{"formula": "elementary step hfac* + HCOOH* → H(hfac)* + HCOO* over Ru(0001)", "case": "Hhfac: hexafluoroacetylacetone (enol), hfac: hexafluoroacetylacetonate", "xc": "RPBE//rev-vdW-DF2", "remark": "a lower minimum lies just before the saddle", "transition-state energy relative to the separately adsorbed reactants [eV]": 0.23}